Calculated properties

Within vdW-DF, AlB4N2P3 in R3m is found to have a density of states within about 0.2 eV of the Fermi energy of 0.124 states/eV per atom.

Zr$_3$Se$_2$Te$_4$ in P-3m1, trigonal was studied in HSEsol+SOC, where its density of states within about 0.2 eV of the Fermi energy equals 0.217 states/eV per atom.

Within PBEsol, Pd$_3$Au$_2$In$_2$ intermetallic in C2/m, monoclinic (lattice fixed to that of Pd$_3$Cu$_2$In$_2$) is found to have a density of states within about 0.2 eV of the Fermi energy of 0.317 states/eV per atom.

Within r2SCAN, RhNi4 in I4/mmm (-1% biaxial strain in the (001) plane) is found to have a density of states within about 0.2 eV of the Fermi energy of 1.103 states/eV per atom, a spin polarization near the Fermi level of -69.20 %, a largest on-site spin moment of 0.876 μ_B, an orbital magnetic moment μ$_L$ of the most magnetic species of 0.057 μ_B, an E$_{strained}$ − E$_{unstrained}$ of 2.055 meV/atom and a half-trace of the in-plane stress tensor (compression negative) of -3.148 GPa.

Within PBEsol+U, SmMn$_2$Sn$_2$ intermetallic in I4/mmm, tetragonal is found to have a density of states within about 0.2 eV of the Fermi energy of 1.405 states/eV per atom, a spin polarization near the Fermi level of 46.51 % and a largest on-site spin moment of 5.210 μ_B.

YZn2Ga2 in P4/nmm was studied in r2SCAN (remark: doubtful), where its density of states within about 0.2 eV of the Fermi energy equals 0.214 states/eV per atom.

barium cobalt platinum nitride (Ba$_2$CoPtN) in P4/mmm, tetragonal was studied in TM (remark: not the ground state; doubtful), where its density of states within about 0.2 eV of the Fermi energy equals 0.450 states/eV per atom.

CaWMnP2 in I-4m2 was studied in PBEsol, where its density of states within about 0.2 eV of the Fermi energy equals 0.653 states/eV per atom, its spin polarization near the Fermi level equals -1.04 % and its largest on-site spin moment equals 2.204 μ_B.

ordered Ta$_{0.75}$Nb$_{0.25}$ in Cmcm, orthorhombic was studied in PBEsol, where its density of states within about 0.2 eV of the Fermi energy equals 1.326 states/eV per atom.

Within vdW-DF3-opt2, Nb$_2$N (niobium subnitride) in I4$_1$/amd, tetragonal (lattice fixed to that of Mo$_2$N) is found to have a density of states within about 0.2 eV of the Fermi energy of 0.449 states/eV per atom.

Fe$_4$Ir intermetallic in I4/m, tetragonal was studied in r2SCAN-L, where its density of states within about 0.2 eV of the Fermi energy equals 0.762 states/eV per atom, its spin polarization near the Fermi level equals 19.52 % and its largest on-site spin moment equals 2.589 μ_B.

Within LDA, ZnSiSe in P3m1, trigonal is found to have a density of states within about 0.2 eV of the Fermi energy of 0.304 states/eV per atom and a ⟨v$_F$⟩ of 9.195 10⁵ m/s.

CuNiPt2 in P-1 was studied in PBEsol, where its density of states within about 0.2 eV of the Fermi energy equals 1.288 states/eV per atom, its spin polarization near the Fermi level equals -19.75 % and its largest on-site spin moment equals 0.466 μ_B.

ScPt6Ag in P4/mmm was studied in r2SCAN, where its density of states within about 0.2 eV of the Fermi energy equals 0.905 states/eV per atom.

titanium ruthenium platinum silicide (TiRuPt$_2$Si$_5$) in P3m1, trigonal (+0.75% uniaxial deformation along [0001]) was studied in PBEsol, where its density of states within about 0.2 eV of the Fermi energy equals 0.359 states/eV per atom, its E$_{strained}$ − E$_{unstrained}$ equals 0.400 meV/atom and its uniaxial stress σ (positive in tension) equals 1.238 GPa.

Within r2SCAN, Hf$_4$Ru$_3$Co intermetallic in Pmmm, orthorhombic (lattice fixed to that of Hf$_4$Fe$_3$Co) is found to have a density of states within about 0.2 eV of the Fermi energy of 0.502 states/eV per atom.